DFT results

Within SevenNet-l3i5 (machine-learned potential), a neutral Va$_\text{O}$ center in Zr$_6$NO$_2$ [Pnnm] (36 atoms per supercell, pure elements as reference) is found to have an E$_{form}$ of 5.11 eV.
the CsNaZnS$_2$(100) surface [C2/c] (t$_{film}$ = 10.0 Å) was studied in PBEsol, where its conduction band minimum below the vacuum level equals 3.00 eV.
Hf$_2$TiTaS$_2$Te$_5$Se [Pm] was studied in HSE06+D3(BJ) (remark: doubtful: it includes the strain energy of another functional's geometry), where its formation enthalpy equals -1.02 eV per atom.
the Ti$_5$In$_2$Sn(100) surface [I4/mmm] (t$_{film}$ = 4.1 Å) was studied in HISS, where its average DOS within approximately ±0.2 eV of the Fermi level equals 0.594 states/eV per atom.
Within MS1, a neutral Ti$_\text{Cu}$ center (9-fold site) in MgTiCu$_4$ [P4/mmm] (24-atom supercell) is found to have an average DOS within approximately ±0.4 eV of the Fermi level of 0.522 states/eV per atom, a spin polarization near the Fermi level of 14.76 % and a largest local magnetic moment (spin contribution) of 1.160 μ_B.
Within r2SCAN+D3(BJ), InGa3Sb4Se4Te8 [Pm] (remark: doubtful: the cell and its end members may not have kept one structure) is found to have an E$_{mix}$ (ref. InSbSeTe$_2$ and GaSbSeTe$_2$, both R3m) of 30.37 meV/atom.
Sc$_2$Pt$_2$Pd$_2$ZnCd [P$\bar{4}$m2] was studied in r2SCAN, where its mean atomic volume equals 16.4 Å^3/atom.
Within LDA, the IrB(010) surface [Pnma] (t$_{film}$ = 7.7 Å) is found to have a calculated band gap of 0.00 eV.